First-principles data

Within DFT (PBEsol), LiNiSe2S2 in P2/m is found to have a ΔEf of -0.45 eV/atom.
Within DFT (r2SCAN), TiMo3N4 in P-6m2 (+1% biaxial strain in the (11-20) plane) is found to have a density of states within about 0.2 eV of the Fermi energy of 0.419 states/eV per atom, an elastic strain energy of 4.461 meV/atom and a ⟨σ∥⟩ (tension positive) of 7.316 GPa.